Calculated properties

- free pair of neutral scandium and lanthanum atoms, lowest electronic state found, head-on collision, by centre-of-mass energy: scalar-relativistic CCSD(T) (remark: not checked against measurements) closest-approach distance at 3000 eV 0.4292 Å
- free pair of neutral tantalum and lead atoms, lowest electronic state found, head-on collision, by centre-of-mass energy: scalar-relativistic Hartree-Fock (remark: not checked against measurements; lacks spin-orbit coupling, which matters here) closest-approach distance at 1 eV 2.300 Å, closest-approach distance at 3 eV 2.164 Å, closest-approach distance at 10 eV 1.898 Å, closest-approach distance at 30 eV 1.612 Å, closest-approach distance at 100 eV 1.299 Å